When Ni$_5$PtSi$_3$ (Amm2, no. 38) is calculated with WC, the density of states within about 0.2 eV of the Fermi level is 0.264 states/eV per atom.
When Sn$_6$PAs$_3$ (R$\bar{3}$m, no. 166) (at p = 2 GPa) is calculated with DFT (PBE) (remark: doubtful), the density of states within about 0.2 eV of the Fermi level is 0.299 states/eV per atom.
When SnNbBa$_2$O$_6$ (P4/mmm, no. 123) is calculated with SCAN (remark: doubtful), the density of states within about 0.2 eV of the Fermi level is 0.155 states/eV per atom.
We ran DFT (r2SCAN) on MoNbN$_2$ (P$\bar{3}$m1, no. 164) and found that its density of states within about 0.2 eV of the Fermi level is 0.390 states/eV per atom.
We ran DFT (PBE) on PdTi$_2$TaSi$_4$ (Pmmm, no. 47) (at p = 20 GPa) and found that its density of states within about 0.2 eV of the Fermi level is 0.591 states/eV per atom.
When LaGe$_2$ (lanthanum digermanide) (I4/mmm, no. 139) is calculated with DFT (PBEsol), the density of states within about 0.2 eV of the Fermi level is 0.514 states/eV per atom, the mean Fermi velocity is 6.148 10⁵ m/s, the Drude plasma energy (mean over directions) is 4.996 eV, the Drude plasma energy (in the basal plane) is 4.770 eV, the Drude plasma energy (along c) is 5.419 eV and the resistivity times mean free path, ρλ (mean over directions) is 14.88 10⁻¹⁶ Ω m².
When TaNb2N3 (Amm2) is calculated with optB88-vdW, the density of states within about 0.2 eV of the Fermi level is 0.086 states/eV per atom.
We ran DFT (PBE) on a 2D sheet of ZrWS$_4$ (-1% in-plane uniaxial strain perpendicular to the shortest lattice vector) and found that its density of states within about 0.2 eV of the Fermi level is 0.597 states/eV per atom, its energy relative to the unstrained cell is 1.054 meV/atom and its uniaxial stress, positive in tension is -0.906 N/m.